| crystal | space group | system | method | result |
|---|---|---|---|---|
| Na2Hf2O5 | C2/m | +1.5% uniaxial strain along [100], other dimensions held | r²SCAN+D3(BJ) | direction-averaged optical dielectric constant 2.890; directionally averaged long-wavelength refractive index 1.700 |
| HgCd₄Se₅ | I-4, No. 82 | - | PET-OMAD-S (machine-learned potential) | isotropic shear modulus μ (Hill approximation) 14.71 GPa; Young's modulus (Voigt–Reuss–Hill average) 40.28 GPa; C11 67.01 GPa; C12 40.85 GPa; C13 45.64 GPa; C33 61.95 GPa |